Simulation summary

cubic AlNi in Pm3̄m, #221 (in hydrostatic tension) was studied in DFT (r2SCAN), where its strain energy (at 0.8% mean linear strain) equals 3.6 meV/atom, its strain energy (at 2% mean linear strain) equals 21.9 meV/atom, its strain energy (at 4% mean linear strain) equals 81.7 meV/atom, its strain energy (at 6% mean linear strain) equals 172.6 meV/atom and its strain energy (at 8% mean linear strain) equals 288.6 meV/atom.
Fe on Hf's site in HfZrO4 in Pc (polar orthorhombic phase, Hf and Zr in alternate (001) planes, charge +2, spin 2, about C1 symmetry, nucleus: Zr with 7 O at 2.01 to 2.35 Å, 3.28 Å from the atom with the most spin) was studied in hybrid DFT (HSE06) (remark: hardly checked against measurements for such a metal; a lower, rearranged state exists; the ground state is unsure; the isotropic part is numerically unsure by about 3 MHz; the isotropic part lacks core polarization), where its principal ⁹¹Zr hyperfine value (smallest in size) equals -3.07 MHz, its principal ⁹¹Zr hyperfine value (middle in size) equals -3.13 MHz and its principal ⁹¹Zr hyperfine value (largest in size) equals -4.87 MHz.
Within scalar-relativistic r2SCAN, an isolated neutral F–Mo atom pair (lowest electronic state found) is found to have an energy of the next electron configuration found above the lowest (0.5 Å apart) of 0.30 eV, an energy of the next electron configuration found above the lowest (0.6 Å apart) of 0.77 eV, an energy of the next electron configuration found above the lowest (0.9 Å apart) of 0.92 eV, an energy of the next electron configuration found above the lowest (1 Å apart) of 0.30 eV, an energy of the next electron configuration found above the lowest (1.1 Å apart) of 0.18 eV and an energy of the next electron configuration found above the lowest (1.2 Å apart) of 0.48 eV.
Within rev-vdW-DF2, an ordered monolayer of the sulfonic acid C4H10O3S (R-SO3H → RSO3* + H*, R = butyl, H* on a surface anion) on (001) face of bare monoclinic HfO₂ (2.53 molecules per nm², 2 per cell) (remark: includes a rearrangement of the surface) is found to have a number of gauche bonds in the tails of 0 per cell, a mean number of bonds to the surface of 2 per molecule and a mean bond length from the molecule's O to the surface's Hf of 2.20 Å.